YIrO4 (P21/c) / r2SCAN meta-GGA / electron effective mass at 2° from the c axis: 1.1 m0 / conduction-band effective mass along b: 5.4 m0 / electron effective mass m* along a direction tilted 2° from the reciprocal axis a*: 23 m0
KF·2H₂O (#26) / r2SCAN+rVV10 / n(F 2p) per atom summed over filled states: 5.7 / F 2p-band center vs. VBM (occupied states): -1.50 eV